Computed values

[r²SCAN] LaPdAuGe2, film with its surfaces parallel to the (100) planes, ≈9-Å-thick layer, indices in the ordered crystal's lattice basis: DOS within ~0.2 eV of EF = 0.513 states/eV per atom
[GGA-PBEsol] (1 1 0)-oriented Y3RhPd2InSn2 surface (Amm2), slab thickness = 7.1 Å: DOS within ~0.2 eV of EF = 0.544 states/eV per atom
[BEEF-vdW] Ta2Nb2CN (P3m1): DOS within ~0.2 eV of EF = 0.397 states/eV per atom
[r²SCAN+D3(BJ)] indium monobismuthide (InBi) (P4/nmm), (1 0 0)-oriented surface, slab thickness = 12.2 Å (remark: doubtful): DOS within ~0.2 eV of EF = 0.480 states/eV per atom
[GGA-PBEsol] (1 0 1)-oriented V8Au surface (I4/mmm), slab thickness = 11.6 Å: DOS within ~0.2 eV of EF = 1.240 states/eV per atom
[AM05] ScAuAg, film with its surfaces parallel to the (110) planes, slab thickness of about 7 Å: DOS within ~0.2 eV of EF = 0.722 states/eV per atom
[LDA] VZnGa2 (I-4m2), (100) surface, 5.4 Å film: DOS within ~0.2 eV of EF = 0.879 states/eV per atom, DOS spin polarization near EF = -3.89 %, largest on-site spin moment = 2.010 μ_B
[GGA-PBEsol] (1 0 1)-oriented Ta5Rh4Pd surface (P4/mmm), slab thickness = 11.2 Å: DOS within ~0.2 eV of EF = 0.838 states/eV per atom
[HSE] Ti4NbN4 (I4/m): DOS within ~0.2 eV of EF = 0.333 states/eV per atom
[r²SCAN+D3(BJ)] ScTe3 (Cmcm): DOS within ~0.2 eV of EF = 0.219 states/eV per atom
[r²SCAN] (1 0 0)-oriented Ni4Zn surface (I4/m), slab thickness = 8.3 Å: DOS within ~0.2 eV of EF = 0.854 states/eV per atom, DOS spin polarization near EF = -62.88 %, largest on-site spin moment = 0.810 μ_B
[r²SCAN] ScZr2N3, film with its surfaces parallel to the (10-10) planes, ≈11-Å-thick layer, film plane {211} in the underlying cubic frame, outermost N exchanged for P: DOS within ~0.2 eV of EF = 0.417 states/eV per atom
[HSE12s] MgNi2In4 (R-3m): DOS within ~0.2 eV of EF = 0.380 states/eV per atom
[HSE] (1 1 0)-oriented Ti5Pd surface (P4/mmm), slab thickness = 6.1 Å: DOS within ~0.2 eV of EF = 0.837 states/eV per atom
[optB86b-vdW] (3 1 1)-oriented Cu3Au-type PdCu3 surface, slab thickness = 6.6 Å (remark: doubtful): DOS within ~0.2 eV of EF = 0.355 states/eV per atom
[GGA-PBEsol] RhPd4Ni4, film with its surfaces parallel to the (100) planes, roughly 8 angstroms thick, using the ordered phase's crystallographic axes, outermost nickel atoms replaced by cobalt (remark: doubtful: the average over energy may be far from the value at the Fermi level itself, and can even change the other way): DOS within ~0.2 eV of EF = 1.276 states/eV per atom
[r²SCAN] (1 0 0)-oriented W2Co3Pt4 surface (C2/m), slab thickness = 12.1 Å: DOS within ~0.2 eV of EF = 0.629 states/eV per atom, DOS spin polarization near EF = -45.11 %, largest on-site spin moment = 2.078 μ_B
[HSE] TaTi2O6 (P42/mnm), (001) surface, 13.4 Å film: DOS within ~0.2 eV of EF = 0.099 states/eV per atom, DOS spin polarization near EF = 98.80 %, largest on-site spin moment = 0.570 μ_B
[GGA-PBEsol] (10-10)-oriented Y3PtAu2In3 surface (P-62m), slab thickness = 6.6 Å (remark: doubtful): DOS within ~0.2 eV of EF = 1.081 states/eV per atom
[LDA] CoNi2Ga6 (P-3m1): DOS within ~0.2 eV of EF = 0.502 states/eV per atom
[HSE] (1 0 0)-oriented GdPt2Si2 surface (P4/nmm), slab thickness = 4.2 Å: DOS within ~0.2 eV of EF = 0.386 states/eV per atom, DOS spin polarization near EF = -14.00 %, largest on-site spin moment = 7.094 μ_B
[vdW-DF3-opt2] Y4Ru2Ag (R-3m): DOS within ~0.2 eV of EF = 0.503 states/eV per atom
[GGA-PBEsol] (0 1 0)-oriented PuNiC2 surface (Amm2), slab thickness = 9.0 Å: DOS within ~0.2 eV of EF = 1.821 states/eV per atom, DOS spin polarization near EF = 79.25 %, largest on-site spin moment = 4.592 μ_B
[r²SCAN] V, (0001) film, about 11 Å thick, with Ti for the outermost V: DOS within ~0.2 eV of EF = 1.549 states/eV per atom